amorphous InGaZnO4, Ga atom (neighbours O at 1.86, 1.87, 1.99 and 2.02 Å; H at 1.65 Å; nearest metal Zn at 2.93 Å; 1.65 Å from the defect) at an O vacancy holding one H (charge -1; as H on metal; the missing O was bonded to 3 In and 1 Ga; nearest metals Ga at 2.0 Å, Ga at 2.2 Å, In at 2.3 Å, In at 2.3 Å and In at 2.9 Å) by DFT-r2SCAN (remark: not checked against measurements; a learned potential made the glass; metals trap two of the electrons, and in HSE06 such forms are almost never as stable as charge +1; includes a lasting rearrangement of the glass; without the cell's charged background, about 0.2 eV higher per unit of positive charge; with the core hole its sign may differ) => Ga 1s BE shift (initial state only) vs. mean Ga BE of the defect-free film -0.14 eV, initial-state contribution to the Ga 1s binding energy shift, referenced to the same atom with no defect present 0.17 eV
amorphous ternary oxide containing indium and gallium in a mole ratio of 1 to 1, Ga atom (bonded to 4 O; 3.58 Å from the defect) at an O vacancy holding one H (charge +1; as H on metal; the missing O was bonded to 1 In and 2 Ga; nearest metals Ga at 1.7 Å, In at 2.2 Å, Ga at 2.8 Å, In at 3.4 Å and Ga at 3.6 Å) by DFT-r2SCAN (remark: not checked against measurements; a learned potential made the glass; includes a lasting rearrangement of the glass; without the cell's charged background, about 0.2 eV higher per unit of positive charge; with the core hole its sign may differ) => Ga 1s BE shift (initial state only) vs. mean Ga BE of the defect-free film -0.02 eV, initial-state contribution to the Ga 1s binding energy shift, referenced to the same atom with no defect present -0.08 eV
amorphous ternary oxide containing indium and gallium in a mole ratio of 1 to 2, Ga atom (bonded to 4 O; 4.00 Å from the defect) at an O vacancy holding two H (charge 0; as two H on metals; the missing O was bonded to 4 Ga; nearest metals Ga at 1.6 Å, Ga at 2.1 Å, Ga at 2.3 Å, Ga at 2.3 Å and Ga at 3.2 Å) by DFT-r2SCAN (remark: not checked against measurements; a learned potential made the glass; with the core hole its sign may differ) => Ga 1s BE shift (initial state only) vs. mean Ga BE of the defect-free film 0.17 eV, initial-state contribution to the Ga 1s binding energy shift, referenced to the same atom with no defect present 0.18 eV
amorphous In-Ga-Zn-O (In:Ga:Zn = 1:3:2), Ga atom (bonded to 5 O; to 4 O without the defect; 3.29 Å from the defect) at an O vacancy (charge +2; the missing O was bonded to 1 In, 1 Ga and 1 Zn; nearest metals In at 2.4 Å, Zn at 2.4 Å, Ga at 3.2 Å, Ga at 3.3 Å and In at 3.4 Å) by DFT-r2SCAN (remark: not checked against measurements; a learned potential made the glass; includes a lasting rearrangement of the glass; without the cell's charged background, about 0.2 eV higher per unit of positive charge; with the core hole its sign may differ) => Ga 1s BE shift (initial state only) vs. mean Ga BE of the defect-free film 0.11 eV, initial-state contribution to the Ga 1s binding energy shift, referenced to the same atom with no defect present 0.03 eV